Formula & Symmetry & Case & Method & Maximum displacement of a host atom from its unrelaxed position [Å] \\
\hline
rhombohedral Hf$_2$TaNbC$_4$ (hafnium tantalum niobium carbide) & R$\bar{3}$m & neutral C self-interstitial (C$_{i}$), 32-atom cell & r2SCAN meta-GGA & 0.291 \\
Sr2AuBi & P4/mmm & neutral Au interstitial, 32-atom cell & r2SCAN meta-GGA & 1.447 \\
trigonal Cd$_7$HgS$_6$Te$_2$ & P3m1 & neutral Cd self-interstitial (Cd$_{i}$), 48-atom cell & r2SCAN meta-GGA & 0.206 \\
Li2Cu2TeO6 & C2/m & neutral Xe interstitial, 33-atom cell & r2SCAN meta-GGA & 0.360 \\
hexagonal Ba-Ga compound BaGa & P6$_3$/mmc & neutral Ga self-interstitial (Ga$_{i}$), 24-atom cell & r2SCAN meta-GGA & 0.598 \\
orthorhombic tantalum(V) oxide & Cmmm & neutral O self-interstitial (O$_{i}$), 28-atom cell & DFT (PBEsol) & 0.725 \\
rhombohedral Ta-Mo compound Ta$_2$Mo$_5$ & R$\bar{3}$m & neutral Mo monovacancy (V$_{Mo}$) (next to 10 Mo and 4 Ta), 28-atom cell & r2SCAN meta-GGA & 0.067 \\
hexagonal SeTeY$_2$ & P6$_3$/mmc & neutral Y self-interstitial (Y$_{i}$), 32-atom cell & r2SCAN meta-GGA & 0.328 \\
monoclinic Cd$_4$MgSeTe$_4$ & Cm & neutral Kr at an interstitial site (Kr$_{i}$), 30-atom cell & r2SCAN meta-GGA & 1.687 \\
tetragonal Ti-In-Ga compound Ti$_2$InGa & P4/mmm & neutral O at an interstitial site (O$_{i}$), 32-atom cell & r2SCAN meta-GGA & 0.309 \\
monoclinic CaMoO$_5$Si & C2/c & neutral O monovacancy (V$_{O}$) (site 2 of 3), 32-atom cell & DFT (PBEsol) & 0.295 \\
CaSn2S5 & Pmmn & neutral S vacancy (4-fold site), 32-atom cell & r2SCAN+D3(BJ) & 0.605 \\
monoclinic W$_3$GaAl$_3$Ge$_2$ (tungsten gallium aluminum germanide) & C2 & neutral C at an interstitial site (C$_{i}$), 27-atom cell & r2SCAN meta-GGA & 0.169 \\
hexagonal La-Cu-Al compound La$_2$CuAl$_3$ & P6$_3$/mmc & neutral Al self-interstitial (Al$_{i}$), 36-atom cell & r2SCAN meta-GGA & 1.543 \\
hexagonal Ge$_3$Ir$_6$SiY & P$\bar{6}$m2 & neutral Ir self-interstitial (Ir$_{i}$), 33-atom cell & r2SCAN meta-GGA & 0.507 \\
tetragonal C$_5$GeSi$_6$ & P$\bar{4}$m2 & neutral Li at an interstitial site (Li$_{i}$), 48-atom cell & DFT (PBEsol) & 1.716 \\
VSi2 & I4/mmm & neutral H interstitial, 27-atom cell & r2SCAN meta-GGA & 0.154 \\
trigonal molybdenum monoarsenide & P3m1 & neutral As self-interstitial (As$_{i}$), 36-atom cell & r2SCAN meta-GGA & 0.354 \\
monoclinic AsBa$_2$NZn & P2$_1$/m & neutral N self-interstitial (N$_{i}$), 30-atom cell & r2SCAN meta-GGA & 0.595 \\
orthorhombic GaAlS$_3$ (gallium aluminum sulfide) & Pnma & neutral Li at an interstitial site (Li$_{i}$), 40-atom cell & r2SCAN meta-GGA & 0.145 \\
tetragonal Ba$_2$Pd$_3$AgSb$_4$ (barium palladium silver antimonide) & P$\bar{4}$m2 & neutral Ag self-interstitial (Ag$_{i}$), 30-atom cell & r2SCAN meta-GGA & 0.442 \\
orthorhombic Au-Ag compound Au$_2$Ag & Cmcm & neutral Ag self-interstitial (Ag$_{i}$), 36-atom cell & r2SCAN meta-GGA & 1.184 \\
Na4FeO3 & Cc & neutral Fe interstitial, 48-atom cell & DFT (PBEsol) & 2.513 \\
monoclinic Mg$_3$HfTi$_2$N$_6$ (magnesium hafnium titanium nitride) & C2/m & neutral N self-interstitial (N$_{i}$), 48-atom cell & r2SCAN meta-GGA & 0.428 \\